With PBEsol, we obtain for HfNb<sub>3</sub>O<sub>8</sub> in No. 47 a density of states within about 0.4 eV of the Fermi level of 0.450 states/eV per atom.